Simulation summary

formula, space group, system, theory, result
NbAs, "Fm-3m, no. 225", -, DFT-PBE, DOS near E_F (about ±0.2 eV) 0.836 states/eV per atom; mean Fermi speed 5.575 10⁵ m/s
Ti3HfSi3Ge, "Pm, no. 6", -, DFT-PBEsol, DOS near E_F (about ±0.2 eV) 0.306 states/eV per atom
Cd2NF, R-3m, -, WC, DOS near E_F (about ±0.2 eV) 0.164 states/eV per atom; mean Fermi speed 2.334 10⁵ m/s
B11 AgTi, "P4/nmm, no. 129", +1.5% axial strain in the [100] direction, TPSS, "DOS near E_F (about ±0.2 eV) 0.432 states/eV per atom; mean Fermi speed 4.297 10⁵ m/s; strain energy E_s 1.799 meV atom⁻¹; uniaxial stress (+ tensile, − compressive) 2.297 GPa"
NbHfS4, "I-4m2, no. 119", at a pressure of 5 GPa, DFT-PBEsol, DOS near E_F (about ±0.2 eV) 0.340 states/eV per atom
NiSbTe4, P2/m, -, DFT-PBE, DOS near E_F (about ±0.2 eV) 0.615 states/eV per atom
Ga2S2Te, "I4/mmm, no. 139", cell parameters taken from In2S2Te, DFT-PBEsol, DOS near E_F (about ±0.2 eV) 0.923 states/eV per atom
Ag3Pd, "I4/mmm, no. 139", -, DFT (LDA), DOS near E_F (about ±0.2 eV) 0.288 states/eV per atom; mean Fermi speed 9.924 10⁵ m/s